First-principles data

Compound	Symmetry	Theory	Density [g/cm^3]	Energy relative to competing phases [meV/atom]	Energy of cohesion [eV per atom]
KGd₂CuSe₄	Cmcm	r2SCAN+rVV10	5.92	-18	4.80